| Formula | Symmetry | System | Method | Remark | Result | experiment |
|---|---|---|---|---|---|---|
| Ni3C | P6322 | - | vdW-DF-cx | doubtful: it includes the strain energy of another functional's geometry | E$_{f}$ 0.02 eV per atom | Ni3C (R-3c): formation enthalpy 9.2 kcal/mol, or 0.0997 eV/atom (298 K) |
| rhombohedral Li$_{2}$SiSeO$_{6}$ | R3 | - | MS2 | - | effective mass of electrons 0.84 m0 | - |
| A15 niobium-germanium | - | - | PBEsol | - | incompressibility 188 GPa | - |
| trigonal Cu$_{7}$Si$_{2}$ | P$\bar{3}$m1 | at 12 GPa | LDA | - | near-Fermi-level density of states (DOS, window half-width ≈ 0.2 eV) 0.226 states/eV per atom | - |